Simulation summary

formula, space group, system, theory, softest optical mode frequency at q = 0 (negative if unstable) [cm⁻¹]
beta-InSe, P63/mmc, -3% biaxial strain in the (0001) plane, r2SCAN+D3(BJ)-ATM, 15.36